First-principles data

pristine Ti(0001), ordered monolayer of the amine C12H27N (R-NH2 → RNH2*, R = dodecyl) by rev-vdW-DF2 (remark: this kind of calculation missed its lab check; r2SCAN+rVV10's magnetism here may be an artefact; at one density or more, without spin, though the layer may be magnetic) → packing density with the lowest energy per molecule (out of 3.85, 4.49 and 5.39) 3.85 molecules/nm²
cluster of 2 Sb atoms on Rh(111), lowest heaped or upright form by PBEsol → shortest Sb-Sb distance within the cluster 2.60 Å, shortest distance to a surface Rh atom 2.58 Å, net Bader charge on the cluster 0.35 e, net Hirshfeld spin moment on the cluster 0.9 μB, adhesion energy against the free cluster frozen in this shape (positive if bound) 2.77 eV
Pt on Ti's site in amorphous TiSi, mean over sites by PBEsol on r2SCAN geometries (remark: not checked against measurements; a learned potential made the glass; sites were chosen for an easy hop of the host's atom) → barrier to hop into a neighbouring Ti vacancy 0.68 eV
wurtzite AlN (space group #186), Al-site Si complexed with Al-site Li, charge 0, spin 1/2, about C1 symmetry, nucleus: Li with 4 N at 1.93 to 2.36 Å, part of the defect, 2.36 Å from the atom with the most spin by HSE06 → net p spin on the atom (in its PAW sphere) 0.002 electrons